{"compound": "corundum (alumina)", "system": "Cl–Si complex (Cl_O–Si_Al), charge -1, spin 1/2, about C1 symmetry, nucleus: Cl with 3 Al at 2.13 to 2.22 Å, part of the defect, 2.71 Å from the atom with the most spin", "method": "DD-PBE0 on HSE06 geometries", "remark": "the sign means little, as η is near 1", "quadrupolar coupling constant CQ of chlorine-35 [MHz]": 16.2}